PtMn in Pm-3m by HSE12 (remark: not the ground state) -> net magnetic moment μ 2.40 μ_B/atom